Crystal; Symmetry; Method; Result
NpK3Cl6; P21/c, #14; r2SCAN+U; "sizes of spin moments (with spin-orbit coupling, Np) 3.58 μB; net spin moment (with spin-orbit coupling) 3.88 μB per formula unit"
jamesonite (FePb4Sb6S14); -; r²SCAN; sizes of spin moments (with spin-orbit coupling, Fe) 3.36 μB
Pu2RbBr7; Cmmm, #65; r2SCAN+rVV10; sizes of spin moments (with spin-orbit coupling, Pu) 4.61 μB
UMg2Tl3S6; C2/m, #12; r²SCAN; sizes of spin moments (with spin-orbit coupling, U) 1.12 μB
PuPa2Tl3Te6; C2/m, #12; r2SCAN+rVV10; "sizes of spin moments (with spin-orbit coupling, Pa) 1.21 μB; sizes of spin moments (with spin-orbit coupling, Pu) 5.07 μB"
Tl2OsI2Br4; C2/m; r2SCAN+rVV10; sizes of spin moments (with spin-orbit coupling, Os) 1.05 μB
HfCoSr2O6; P4/mmm, #123; r2SCAN+U; "sizes of spin moments (with spin-orbit coupling, Co) 2.49 μB; net spin moment (with spin-orbit coupling) 3.00 μB per formula unit"
AcCmV2O8; I-4m2; r²SCAN; "sizes of spin moments (with spin-orbit coupling, Cm) 6.34 μB; net spin moment (with spin-orbit coupling) 6.83 μB per formula unit"
UCsSeS; R3m, #160; r2SCAN+rVV10; "sizes of spin moments (with spin-orbit coupling, U) 2.42 μB; net spin moment (with spin-orbit coupling) 2.89 μB per formula unit"
Sn2TiTlCl8; P-1, #2; r2SCAN+U+rVV10; "sizes of spin moments (with spin-orbit coupling, Ti) 0.82 μB; net spin moment (with spin-orbit coupling) 1.00 μB per formula unit"
ZnIrRhV; F-43m, #216; r²SCAN; "sizes of spin moments (with spin-orbit coupling, V) 0.65 μB; sizes of spin moments (with spin-orbit coupling, Rh) 0.31 μB; net spin moment (with spin-orbit coupling) 1.01 μB per formula unit"
IrMgBaO6; P312, #149; r²SCAN; sizes of spin moments (with spin-orbit coupling, Ir) 0.27 μB
OsTl6F12; P-1, #2; r²SCAN; "sizes of spin moments (with spin-orbit coupling, Os) 0.95 μB; net spin moment (with spin-orbit coupling) 1.92 μB per formula unit"
SnRhCoMg; F-43m, #216; r²SCAN; sizes of spin moments (with spin-orbit coupling, Co) 1.43 μB
CdYb2Se4; Fd-3m, #227; r2SCAN+rVV10; sizes of spin moments (with spin-orbit coupling, Yb) 0.58 μB
IrCo4; I4/m, #87; r²SCAN; "sizes of spin moments (with spin-orbit coupling, Co) 2.04 μB; sizes of spin moments (with spin-orbit coupling, Ir) 0.87 μB; net spin moment (with spin-orbit coupling) 8.62 μB per formula unit"